Simulation summary

Crystal & Space group & Case & Functional & Workfunction [eV] \\
\hline
Ge7C & P3m1, No. 156 & (11-20) surface plane, 5.7 Å thick layer & r²SCAN & 4.75 \\
FeB4 & Pnnm & (010) surface, 5.3 Å film & PBEsol & 5.89 \\